La2IrCl (R-3m), 193Ir Mössbauer spectrum by r2SCAN+rVV10 => nuclear quadrupole splitting of Ir -2.59 mm/s, EFG tensor eigenvalue Vzz for Ir -16.8 ×10²¹ V/m², EFG asymmetry (Ir) 0.00
BaPdAuSb₂ (P2₁/m), 197Au Mössbauer spectrum by r2SCAN+rVV10 => nuclear quadrupole splitting of Au -0.45 mm/s, EFG tensor eigenvalue Vzz for Au -4.28 ×10²¹ V/m², EFG asymmetry (Au) 0.06
La₄AuAl₃ (P4/mmm), 197Au Mössbauer spectrum by r2SCAN meta-GGA => nuclear quadrupole splitting of Au -0.44 mm/s, EFG tensor eigenvalue Vzz for Au -4.19 ×10²¹ V/m², EFG asymmetry (Au) 0.00
CaZrNbIr₂ (I4̄m2), 193Ir Mössbauer spectrum by r2SCAN meta-GGA => nuclear quadrupole splitting of Ir -3.82 mm/s, EFG tensor eigenvalue Vzz for Ir -24.3 ×10²¹ V/m², EFG asymmetry (Ir) 0.33
Cs5Au4F (I4), 197Au Mössbauer spectrum by r2SCAN meta-GGA => nuclear quadrupole splitting of Au -0.19 mm/s, EFG tensor eigenvalue Vzz for Au -1.59 ×10²¹ V/m², EFG asymmetry (Au) 0.87
ZrAuZnSn (Pmmm), 197Au Mössbauer spectrum by r2SCAN meta-GGA => nuclear quadrupole splitting of Au 1.92 mm/s, EFG tensor eigenvalue Vzz for Au 18.0 ×10²¹ V/m², EFG asymmetry (Au) 0.20
La2AuSn3 (Fmmm), 197Au Mössbauer spectrum by r2SCAN meta-GGA => nuclear quadrupole splitting of Au 0.90 mm/s, EFG tensor eigenvalue Vzz for Au 8.33 ×10²¹ V/m², EFG asymmetry (Au) 0.34
Sr₃Pt₂Au (Cmmm), 197Au Mössbauer spectrum by r2SCAN meta-GGA => nuclear quadrupole splitting of Au 0.22 mm/s, EFG tensor eigenvalue Vzz for Au 1.99 ×10²¹ V/m², EFG asymmetry (Au) 0.50
MgIrIn (Fddd), 193Ir Mössbauer spectrum by r2SCAN meta-GGA => nuclear quadrupole splitting of Ir -5.17 mm/s, EFG tensor eigenvalue Vzz for Ir -32.7 ×10²¹ V/m², EFG asymmetry (Ir) 0.39
YIrGa₃ (P2₁/m), 193Ir Mössbauer spectrum by r2SCAN meta-GGA => nuclear quadrupole splitting of Ir 2.54 mm/s, EFG tensor eigenvalue Vzz for Ir 14.8 ×10²¹ V/m², EFG asymmetry (Ir) 0.85
IrO2H5Cl6 (C2/c), 193Ir Mössbauer spectrum by r2SCAN+rVV10 => nuclear quadrupole splitting of Ir 4.37 mm/s, EFG tensor eigenvalue Vzz for Ir 26.4 ×10²¹ V/m², EFG asymmetry (Ir) 0.67
AuS₂Br₂ (P1̄), 197Au Mössbauer spectrum by r2SCAN+rVV10 => nuclear quadrupole splitting of Au -1.01 mm/s, EFG tensor eigenvalue Vzz for Au -9.09 ×10²¹ V/m², EFG asymmetry (Au) 0.53
IrPtGe₂ (P2₁/m), 193Ir Mössbauer spectrum by r2SCAN meta-GGA => nuclear quadrupole splitting of Ir 1.97 mm/s, EFG tensor eigenvalue Vzz for Ir 12.1 ×10²¹ V/m², EFG asymmetry (Ir) 0.58
Rh5Ir4 (I4/mmm), 193Ir Mössbauer spectrum by r2SCAN meta-GGA => nuclear quadrupole splitting of Ir -0.12 mm/s, EFG tensor eigenvalue Vzz for Ir -0.73 ×10²¹ V/m², EFG asymmetry (Ir) 0.42
YIrAs (P6̄2m), 193Ir Mössbauer spectrum by r2SCAN meta-GGA => nuclear quadrupole splitting of Ir -1.02 mm/s, EFG tensor eigenvalue Vzz for Ir -6.59 ×10²¹ V/m², EFG asymmetry (Ir) 0.12
YPtAu (Cmcm), 197Au Mössbauer spectrum by r2SCAN meta-GGA => nuclear quadrupole splitting of Au -1.88 mm/s, EFG tensor eigenvalue Vzz for Au -17.7 ×10²¹ V/m², EFG asymmetry (Au) 0.05